DFT results

the (010) monoclinic CaP4 surface (space group #14) (10.3-Å-thick slab) was studied in HISS, where its conduction band minimum below the vacuum level equals 3.43 eV.
the (010) monoclinic As4Fe surface (space group #12) (11.2-Å-thick slab) was studied in HSE12s, where its conduction band minimum below the vacuum level equals 4.88 eV.
Within vdW-DF2, the (010) wurtzite-stannite Ag2GeS4Zn surface (13.9-Å-thick slab) is found to have a conduction band minimum below the vacuum level of 4.45 eV.
A nanosheet of monoclinic S2Sb (space group #12) (thickness 1 layer) was studied in TM, where its conduction band minimum below the vacuum level equals 3.32 eV.
A sheet of PtNiS4 (space group P2/m) (2 layers) was studied in rMS-RPBEl, where its conduction band minimum below the vacuum level equals 5.30 eV.
the (100) orthorhombic IrSSb surface (space group #29) (12.1-Å-thick slab) was studied in r2SCAN+D3(BJ), where its conduction band minimum below the vacuum level equals 4.73 eV.
Within HSE06, the (001) surface of ScAgSe2 (space group P212121) (19.6 Å film) is found to have a conduction band minimum below the vacuum level of 4.54 eV.
Within HISS, the (11-20) hexagonal MgPbSSe surface (space group #187) (10.0-Å-thick slab) is found to have a conduction band minimum below the vacuum level of 3.85 eV.
Within HSE06, the (100) surface of RbO4Br (space group Pnma) (9.4 Å film) is found to have a conduction band minimum below the vacuum level of 2.54 eV.
Within HSE12s, the (11-20) surface of CsRbHCl (space group R3m) (4.5 Å film) is found to have a conduction band minimum below the vacuum level of 0.72 eV.
Within rVV10, a nanosheet of rhombohedral SSb2Te2 (space group #166) (thickness 1 layer) is found to have a conduction band minimum below the vacuum level of 4.46 eV.
the (11-20) trigonal Al2BGaP4 surface (space group #156) (5.5-Å-thick slab) was studied in PBEsol, where its conduction band minimum below the vacuum level equals 4.91 eV.
Within r2SCAN+SOC, the (101) rutile tin dioxide surface (10.7-Å-thick slab) is found to have a conduction band minimum below the vacuum level of 6.16 eV. Measurements on SnO2 (P42/mnm) find an electron affinity of 4.8 eV.
the (010) orthorhombic magnesium orthosilicate surface (space group #70) (9.3-Å-thick slab) was studied in HSE06, where its conduction band minimum below the vacuum level equals 3.07 eV.
the (100) tetragonal F3KLi2 surface (space group #139) (5.6-Å-thick slab) was studied in r2SCAN+D3(BJ), where its conduction band minimum below the vacuum level equals 0.57 eV.
Within r2SCAN, the (11-20) rhombohedral Ge3SeSn2Te4 surface (space group #160) (6.4-Å-thick slab) is found to have a conduction band minimum below the vacuum level of 4.22 eV.